α-Al2O3 (R-3c), Y on Al's site next to a vacancy of O, charge -1, spin 1/2, about C1 symmetry, nucleus: Y with 7 O at 2.12 to 2.99 Å, part of the defect and with the most spin by PBEsol on HSE06 geometries => ∫(ρ↑ − ρ↓) dV over the atom's Voronoi cell 0.350 electrons
monoclinic HfO<sub>2</sub>, S atom occupying an O lattice site neighboring an O monovacancy (S<sub>O</sub>–V<sub>O</sub>), charge +1, spin 1/2, on the O site with 3 Hf at a mean 2.08 Å and the O site with 3 Hf at a mean 2.08 Å, about C1 symmetry, nucleus: Hf with 7 O at 2.04 to 2.24 Å, 3.47 Å from the atom with the most spin by DD-PBE0 on HSE06 geometries => ∫(ρ↑ − ρ↓) dV over the atom's Voronoi cell 0.004 electrons
4H-CSi, Mg atom occupying a Si lattice site neighboring a N atom occupying a C lattice site (Mg<sub>Si</sub>–N<sub>C</sub>), 4H polytype, charge +1, spin 1, on the hexagonal site of C and the quasi-cubic site of Si, about Cs symmetry, nucleus: C with 3 Si at 1.85 to 1.86 Å and 1 Mg at 2.14 Å, 3.4 Å from the atom with the most spin by r2SCAN on HSE06 geometries => ∫(ρ↑ − ρ↓) dV over the atom's Voronoi cell 0.308 electrons
diamond cubic Si (Fd-3m), Se on Si's site next to interstitial Cl, charge 0, spin 1/2, about Cs symmetry, nucleus: Si with 4 Si at 2.36 to 2.37 Å, 5.84 Å from the atom with the most spin, mean of 2 alike by PBEsol on HSE06 geometries (remark: probably depends on the cell's size; sensitive to the k-mesh) => ∫(ρ↑ − ρ↓) dV over the atom's Voronoi cell 0.005 electrons
alpha-GaN, Sc atom occupying a Ga lattice site neighboring the F interstitial (Sc<sub>Ga</sub>–F<sub>i</sub>), charge 0, spin 1/2, about Cs symmetry, nucleus: Sc with 1 F at 1.94 Å and 4 N at 2.04 to 2.46 Å, part of the defect, 3.12 Å from the atom with the most spin by DD-PBE0 on HSE06 geometries (remark: this charge is never the stable one) => ∫(ρ↑ − ρ↓) dV over the atom's Voronoi cell -0.001 electrons
monoclinic ZrO2 (P21/c), Cl on O's site next to Sc on Zr's site, charge +1, spin 1/2, on the O site with 3 Zr at a mean 2.09 Å, about C1 symmetry, nucleus: Sc with 6 O at 2.01 to 2.30 Å and 1 Cl at 2.41 Å, part of the defect, 2.3 Å from the atom with the most spin by DD-PBE0 on HSE06 geometries (remark: this charge is never the stable one) => ∫(ρ↑ − ρ↓) dV over the atom's Voronoi cell -0.006 electrons
zinc-blende SiGe (F-43m), interstitial vanadium (V, which isn't a vacancy), an ordered alloy, charge 0, spin 1/2, about C3v symmetry, nucleus: Si with 4 Ge at 2.40 Å, 8.21 Å from the atom with the most spin, mean of 6 alike by PBEsol on HSE06 geometries (remark: the ground state is unsure) => ∫(ρ↑ − ρ↓) dV over the atom's Voronoi cell -0.001 electrons
ordered Hf<sub>0.5</sub>Zr<sub>0.5</sub>O<sub>2</sub> (Pc, no. 7), Sc atom occupying a Hf lattice site neighboring a Si atom occupying a Hf lattice site (Sc<sub>Hf</sub>–Si<sub>Hf</sub>), polar orthorhombic phase, Hf and Zr in alternate (001) planes, charge 0, spin 1/2, about C1 symmetry, nucleus: Hf with 7 O at 2.10 to 2.23 Å, 3.63 Å from the atom with the most spin by PBEsol on HSE06 geometries (remark: a lower, rearranged state exists) => ∫(ρ↑ − ρ↓) dV over the atom's Voronoi cell 0.000 electrons
C (Fd-3m), Ru on C's site, charge +1, spin 1/2, about D2d symmetry, nucleus: C with 4 C at 1.54 to 1.56 Å, 2.97 Å from the atom with the most spin, mean of 4 alike by r2SCAN on HSE06 geometries (remark: not a gapped ground state in this method) => ∫(ρ↑ − ρ↓) dV over the atom's Voronoi cell 0.002 electrons
zincblende GaP (F-43m, no. 216), Cu atom occupying a Ga lattice site (Cu<sub>Ga</sub>), charge -1, spin 1/2, about C1 symmetry, nucleus: P with 1 Cu at 2.29 Å and 3 Ga at 2.32 to 2.35 Å, 2.29 Å from the atom with the most spin by PBEsol on HSE06 geometries => ∫(ρ↑ − ρ↓) dV over the atom's Voronoi cell 0.050 electrons
Ge-I, As–vacancy pair (As<sub>Ge</sub>–V<sub>Ge</sub>), at the measured lattice, charge 0, spin 1/2, about Cs symmetry, nucleus: Ge with 4 Ge at 2.44 to 2.49 Å, 5.85 Å from the atom with the most spin, mean of 2 alike by r2SCAN on HSE06 geometries (remark: probably depends on the cell's size; sensitive to the k-mesh) => ∫(ρ↑ − ρ↓) dV over the atom's Voronoi cell 0.036 electrons
A-type La<sub>2</sub>O<sub>3</sub>, Al atom occupying a La lattice site neighboring interstitial O (Al<sub>La</sub>–O<sub>i</sub>), charge +1, spin 1/2, about C1 symmetry, nucleus: La with 7 O at 2.34 to 2.82 Å, 5.02 Å from the atom with the most spin by HSE06 => ∫(ρ↑ − ρ↓) dV over the atom's Voronoi cell 0.001 electrons, p-projected spin magnetization within the atom's PAW sphere 0.001 electrons
cubic O<sub>3</sub>Y<sub>2</sub>, F atom occupying an O lattice site neighboring a N atom occupying an O lattice site (F<sub>O</sub>–N<sub>O</sub>), charge -1, spin 1/2, about C1 symmetry, nucleus: Y with 5 O at 2.22 to 2.35 Å and 1 F at 2.43 Å, 4.02 Å from the atom with the most spin by PBEsol on HSE06 geometries (remark: this charge is never the stable one) => ∫(ρ↑ − ρ↓) dV over the atom's Voronoi cell 0.120 electrons
zincblende AsGa, Ga-on-As antisite defect neighboring a N atom occupying an As lattice site (Ga<sub>As</sub>–N<sub>As</sub>), charge +1, spin 1/2, about C1 symmetry, nucleus: As with 4 Ga at 2.44 to 2.46 Å, 4.06 Å from the atom with the most spin by HSE06 => ∫(ρ↑ − ρ↓) dV over the atom's Voronoi cell 0.034 electrons, s-orbital spin population in the atom's PAW sphere 0.001 electrons, p-projected spin magnetization within the atom's PAW sphere 0.019 electrons